{"compound": "Ba3 Se9 Ti2 Zr1", "space_group": "P4mm", "system": "(100) biaxial strain, ε = +1.2%", "method": "DFT-PBEsol", "density of states N(E) averaged over approximately E_F ± 0.4 eV [states/eV per atom]": 0.256, "E_strain [meV/atom]": 1.649, "direction-averaged in-plane stress σ_ip (positive for tension) [GPa]": 0.727}
{"compound": "Cl4 P4 W6 Y1", "space_group": "P-1", "system": "uniaxially strained by -0.8% along [010]", "method": "DFT-PBE", "density of states N(E) averaged over approximately E_F ± 0.4 eV [states/eV per atom]": 0.258, "E_strain [meV/atom]": 0.610, "σ_uniaxial (tensile > 0) [GPa]": -1.211}
{"compound": "Au3Bi2PS6", "space_group": "P-3m1", "method": "TPSS", "remark": "doubtful", "density of states N(E) averaged over approximately E_F ± 0.4 eV [states/eV per atom]": 0.239}
{"compound": "ordered Pd2Ge0.75Si0.25", "space_group": "Pmm2", "method": "DFT-PBEsol", "density of states N(E) averaged over approximately E_F ± 0.4 eV [states/eV per atom]": 0.453}
{"compound": "Se8 Ta1 Ti1 Zr2", "space_group": "C2/m", "system": "(100)-plane biaxial strain: +1.5%, cell clamped out of plane", "method": "DFT-PBEsol", "remark": "doubtful: the average over energy may be far from the value at the Fermi level itself, and can even change the other way", "density of states N(E) averaged over approximately E_F ± 0.4 eV [states/eV per atom]": 0.361}
{"compound": "Hf2 Nb1 S8 Ti1", "space_group": "Cmm2", "method": "DFT-PBEsol", "density of states N(E) averaged over approximately E_F ± 0.4 eV [states/eV per atom]": 0.398}
{"compound": "Mn2AgAl", "space_group": "P4/mmm", "system": "no spin", "method": "DFT-PBE", "density of states N(E) averaged over approximately E_F ± 0.4 eV [states/eV per atom]": 1.671}
{"compound": "filled skutterudite CaOs4Sb12", "space_group": "Im-3", "method": "PBEsol+U", "density of states N(E) averaged over approximately E_F ± 0.4 eV [states/eV per atom]": 0.526}
{"compound": "Co7 Fe8 Ni1", "space_group": "P4/mmm", "system": "(001) biaxial strain, ε = -1%", "method": "DFT-PBE", "density of states N(E) averaged over approximately E_F ± 0.4 eV [states/eV per atom]": 0.816, "spin polarization near the Fermi level [%]": -60.56, "largest local spin magnetic moment μ_spin [μ_B]": 2.806, "E_strain [meV/atom]": 1.615, "direction-averaged in-plane stress σ_ip (positive for tension) [GPa]": -1.966}
{"compound": "Co3 Ge2 Ni5 Si2", "space_group": "P3m1", "system": "fixed Pt3Ni5Ge2Si2 cell", "method": "DFT (r2SCAN)", "density of states N(E) averaged over approximately E_F ± 0.4 eV [states/eV per atom]": 0.780}
{"compound": "Mo1 Si8 Ta1 W2", "space_group": "P2/m", "method": "DFT (LDA)", "density of states N(E) averaged over approximately E_F ± 0.4 eV [states/eV per atom]": 0.236}
{"compound": "Al3 C6 Zr4", "space_group": "P63/mmc", "method": "MS2", "density of states N(E) averaged over approximately E_F ± 0.4 eV [states/eV per atom]": 0.088}
{"compound": "gamma-cobalt orthosilicate", "method": "DFT-PBE", "density of states N(E) averaged over approximately E_F ± 0.4 eV [states/eV per atom]": 0.595, "spin polarization near the Fermi level [%]": -97.95, "largest local spin magnetic moment μ_spin [μ_B]": 2.593, "measured": "Co2SiO4 (olivine, Pnma): ordered moment 3.37 μB (single crystal, for Co, 2.5 K, Co2 site (x,1/4,z), total moment, single-crystal neutron diffraction)"}
{"compound": "Co1 Mg1 O8 V4", "space_group": "F-43m", "system": "fixed CoMgCr4O8 cell", "method": "DFT-PBEsol", "density of states N(E) averaged over approximately E_F ± 0.4 eV [states/eV per atom]": 0.636, "spin polarization near the Fermi level [%]": -10.04, "largest local spin magnetic moment μ_spin [μ_B]": 2.215}
{"compound": "tin", "space_group": "Pm-3m", "method": "PBE+D2", "density of states N(E) averaged over approximately E_F ± 0.4 eV [states/eV per atom]": 0.548}
{"compound": "Mn2 S3 Zn1", "space_group": "C2/m", "system": "C2/m-ordered", "method": "vdW-DF2", "remark": "not the ground state", "density of states N(E) averaged over approximately E_F ± 0.4 eV [states/eV per atom]": 0.521, "spin polarization near the Fermi level [%]": -29.99, "largest local spin magnetic moment μ_spin [μ_B]": 4.237}